DFT results

| Formula | Space group | Functional | Remark | Alloy formation enthalpy from the P3̄m1 parent compounds Sr₂TeBr₂ and Sr₂TeCl₂ [meV per atom] |
|---|---|---|---|---|
| Sr₄Te₂Br₃Cl | Cm | LDA | doubtful: it includes the strain energy of another functional's geometry | 3.357 |